{"compound": "ZnFe2Sc3", "space_group": "P4/mmm", "method": "DFT-r2SCAN", "Sc 3d contribution to N(EF) in states per eV per Sc atom": 0.60, "Fe 3d contribution to N(EF) in states per eV per Fe atom": 0.45, "Zn 3d contribution to N(EF) in states per eV per Zn atom": 0.014}